Calculated properties

Q: What does DFT-LDA give for Ga2ZrMg in P4/mmm?
A: The softest optical mode frequency at q = 0 (negative if unstable) is 137.4 cm-1.

Q: What does SevenNet-l3i5 (machine-learned potential) give for RhMn in Pmma (remark: not the ground state)?
A: The softest optical mode frequency at q = 0 (negative if unstable) is 40.60 cm-1.

Q: What does r²SCAN+D3(BJ) give for TaSnTiSe6 in P3m1?
A: The softest optical mode frequency at q = 0 (negative if unstable) is 19.40 cm-1.

Task: estimate the r²SCAN+D3(BJ) result for PtSr2H4 in I4/mmm.
Answer: softest optical mode frequency at q = 0 (negative if unstable) 87.68 cm-1, one-third of the trace of the high-frequency dielectric tensor 7.913 and orientationally averaged refractive index in the long-wavelength limit 2.813